Simulation summary

DFT-r2SCAN run on Cu (space group Fm-3m), Si-O pair (Si on Cu's site and interstitial O), 108-site supercell, 1.67 Å apart, sharing no host neighbours, O beside 4 Cu (remark: not checked against measurements) finished: E_bind (> 0 attractive, < 0 repulsive) = 0.644 eV
DFT-PBEsol run on vacancy-compensated Sr-doped Pca2₁ HfO2, Sr on 6.25% of cation sites and vacancies on 3.12% of O sites, stress-free, one quasi-random Hf30Sr2O62 cell, uniform polarization reversal with oxygen crossing the cation planes, through Pbcm (remark: not checked against measurements) finished: energy barrier to polarisation reversal, ΔEb = 143.0 meV per formula unit, energy of the switched state referenced to the as-built state, dopants staying on the same sites = 0.0 meV per formula unit, ferroelectric polarization Ps along c, half of the total reversal 2P_s = 63.3 μC/cm2
CCSD(T)//ωB97X-D3(BJ) run on gas-phase dissociation MgCp(SH) → Mg(SH) + Cp (remark: not checked against measurements) finished: bond dissociation energy (BDE) at 0 K = 3.67 eV
ωB97M-V//r²SCAN+rVV10 run on amorphous Al2O3 with 7.2 OH per nm², reaction [CH3S]* + Mo(CO)6 → [CH3S]Mo(CO)5* + CO at a full inhibitor layer of methanethiol (bound by MeSH + OH* → CH3S* + H2O; 4.5 per nm²), less one molecule per cell,, 1.11 nm² cell (remark: not checked against measurements; an unconfirmed saddle; one patch of a glass that a learned potential made; the slab has a lower form) finished: transition-state energy relative to the separated reactants = 0.30 eV, activation energy Ea referenced to the adsorbed state = 1.09 eV
a collision-limit estimate on r²SCAN-D4//PBE0-D3(BJ) run on gas-phase reaction HfCl4(thf) → HfCl4 + THF, thf: tetrahydrofuran (remark: not checked against measurements) finished: upper bound on log10(k∞/s⁻¹) at 200 °C = 8.7, upper bound on log10(k∞/s⁻¹) at 300 °C = 10.4, upper bound on log10(k∞/s⁻¹) at 400 °C = 11.5
ωB97X-D3(BJ) run on gaseous In(tBu)2⁻, singlet, anion of: bis(tert-butyl)indium finished: zero-point vibrational energy (ZPVE) = 6.487 eV
ωB97M-V//r²SCAN+rVV10 run on fluorinated m-HfO2(-111), F areal density 18.3 × 10¹⁴ cm⁻², ligand transfer F* + AlCl(CH3)2 → CH3* + AlFCl(CH3), which hands CH3 to a top Hf atom (originally bonded to 5 F and 3 O; already with 2 CH3 in place of as many F), 1.31 nm² cell (remark: not checked against measurements; the starting surface has a lower form; the surface is metastable, as it has a lower form) finished: initial-state adsorption energy E_ads (negative values indicate binding) = -1.48 eV
PBEsol ΔSCF on r²SCAN+rVV10 geometries run on a-SiO2 functionalized with OH at 4.1 groups/nm², Cl atom (in AlCl; bonded to Al) of the adsorbed product of the step O-H* + O-AlMeCl* → (O)2AlCl* + CH4 (earlier: AlMe2Cl monomer binds at O-H and loses Me as CH4), coverage 0.69 per nm² (remark: not checked against measurements; one small patch, and a learned potential made the glass; the surface is metastable, as it has a lower form; the product may have lower forms) finished: core-level Cl 2p3/2 binding-energy shift (relative to Cl bonded to Al in gaseous AlMe2Cl) = -0.43 eV
transition-state theory on r²SCAN+rVV10 run on clean Ru(0001) surface, reaction HfCp(NMe2)3 → C11H22HfN3* + H* (by C-H scission; HfCp(NMe2)3 = (cyclopentadienyl)tris(dimethylamido)hafnium) at a full inhibitor layer of N,N-dimethylaniline (bound by PhNMe2 → C8H10N* + ½ H2; 1.9 per nm²), 1.57 nm² cell, gas at 10 Pa (remark: not checked against measurements; a product has no bond to the surface, and might desorb; with estimated vibrations) finished: log10 of the backward rate constant (s⁻¹) at 250 °C = 7.6
ωB97M-V/SMD//B3LYP-D4 with no outer waters run on [Sn(C2H8N2)(H2O)2]²⁺(aq), distorted seesaw, singlet, ligand bound by 2 amine N; ligand, in any protonation state: ethylenediamine finished: IAO charge on Sn = 1.14 e, intrinsic atomic orbital charge on the ethylenediamine ligand = 0.59 e, ⟨q_IAO⟩ of the H₂O ligands = 0.14 e, q_IAO(most positive H) = 0.433 e
detailed balance with unit sticking on optB88-vdW//rev-vdW-DF2 run on cyclo[CH(SiI3)CHCHCHCH] adsorbed on Si-terminated IrSi(011) (axes b < a < c) (remark: the same calculation in rev-vdW-DF2 missed its lab check on binding energies) finished: log10 of the desorption rate constant in s⁻¹ at 200 °C = 0.8, log10 of the desorption rate constant in s⁻¹ at 300 °C = 4.2, log10 of the desorption rate constant in s⁻¹ at 400 °C = 6.5
PBE0-D3(BJ)//ωB97X-D3(BJ) run on gas-phase dissociation ZnH(hmds) → Zn(hmds) + H, hmds: bis(trimethylsilyl)amido (remark: not checked against measurements) finished: bond dissociation energy (BDE) at 0 K = 3.35 eV
a collision-limit estimate on ωB97M-V//PBE0-D3(BJ) with Lindemann falloff run on gas-phase reaction NbCl3 → NbCl2 + Cl (remark: not checked against measurements) finished: log₁₀ kub (s⁻¹), upper bound at T = 300 °C and p(N2) = 100 Pa = -24.3
harmonic transition-state theory on RPBE//rev-vdW-DF2 run on dissociation step *SiH(CH3)3 → *SiH(CH3)2 + *CH3 on the (111) facet of Ir (remark: it probably has a faster way to split; the reactant is unbound in this method, so this means little) finished: log10 of the forward rate constant in s⁻¹ at 200 °C = -3.0, log10 of the forward rate constant in s⁻¹ at 300 °C = -0.6, log10 of the forward rate constant in s⁻¹ at 400 °C = 1.1
ωB97M-V//ωB97X-D3(BJ) run on gas-phase dissociation NiF(acac)⁻ → Ni(acac) + F⁻, acac: acetylacetonato (remark: not checked against measurements) finished: dissociation energy at 0 K = 2.69 eV
binary-encounter-Bethe (BEB) theory on Hartree-Fock orbitals with an ωB97M-V threshold run on gaseous ZnCl2(py), name: dichloro(pyridine)zinc (remark: not checked against measurements) finished: maximum total electron ionization cross section σ_max = 19.8 Å², position of the maximum in the electron ionisation cross-section = 78 eV